[r²SCAN] Y2Au3Ga2 (space group C2/m, monoclinic): ε2^inter(3 eV) = 11, ε2^inter(5 eV) = 7.7
[r²SCAN+U shifted to the HSE06 gap] Na4Ni7(PO4)6 (space group Cm, monoclinic): energy at which direct absorption first reaches 1 per micrometre = 5.20 eV, calculated optical absorption onset relative to Eg = 0.44 eV, energy at which direct absorption first reaches 10 per micrometre = 6.02 eV, absorption coefficient at 589 nm from direct transitions = 0.00 per μm, ideal solar conversion efficiency of a 0.5 micron thick PV cell without phonon-assisted absorption = 0.0 %
[r²SCAN] La12YAl3 (space group P4/mmm, tetragonal): plasma frequency ωp = 2.82 eV, rms electron group velocity at EF = 2.82 ×10⁵ m/s, resistivity–mean free path product (ρλ) = 19.2 ×10⁻¹⁶ Ω m², smallest principal plasma frequency = 2.51 eV, maximum plasma energy ħω_p = 2.96 eV, product of bulk resistivity and mean free path (ρ0λ) along the optimal axis = 17.5 ×10⁻¹⁶ Ω m²
[r²SCAN] LaRh2IrAl4 (space group R-3m, rhombohedral): Ir 5d PDOS per atom integrated over occupied states = 8.2, occupied Ir 5d band center relative to the Fermi level = -3.52 eV, Al 3p PDOS per atom integrated over occupied states = 2.0, occupied Al 3p band center relative to the Fermi level = -3.59 eV
[r²SCAN] Ti6Mn5Fe (space group Immm, orthorhombic): Fe local moment = 1.59 μ_B
[r²SCAN] ScW (space group P4/nmm, tetragonal): V/N = 19.8 Å³ per atom
[r²SCAN] HfRhPtGa (space group I-4m2, tetragonal): average partial charge on hafnium by Bader partitioning = 1.78 e, average partial charge on rhodium by Bader partitioning = -0.79 e, average partial charge on platinum by Bader partitioning = -1.28 e, average partial charge on gallium by Bader partitioning = 0.28 e
[r²SCAN+rVV10] Cs2YUSe4 (space group P2/m, monoclinic): heat of formation = -1.83 eV/atom